Q: What does DFT (PBEsol) give for the band of the O-H stretch of hydrogen-bonded OH bonded to Si (the lower in wavenumber of 2 such; one mode per cell) at the reacting site before the step O-Hf(C5H5)(NMe2)2* → O-HfH(C5H5)(NMe2)* + MeN=CH2 (earlier: HfCp(NMe2)3 binds at O-H and loses NMe2 as HNMe2) on Q³ α-cristobalite SiO2(101) surface (4.9 SiOH nm⁻²) (1.6 nm² cell) (remark: not checked against measurements; rough, from few k-points)?
A: The per-cell infrared absorption intensity summed over x and y in the surface plane is 1600 km/mol.

Q: What does DFT (PBEsol) give for the band of the N-C stretch of CH2 bonded to C and N (mixed with the N-C stretch of CH3 bonded to N; skeletal bend at Hf bonded to three N and O; one mode per cell) at the reacting site after the step O-H* + Hf(NEtMe)4 → O-Hf(NEtMe)3* + HNEtMe on (OH + H)/Si(100)-(2×1) with one pair on every dimer and all pairs oriented alike along the row (1.2 nm² cell) (remark: not checked against measurements; the product may have lower forms)?
A: The integrated IR absorption intensity per cell, polarised along the surface normal is 14 km/mol.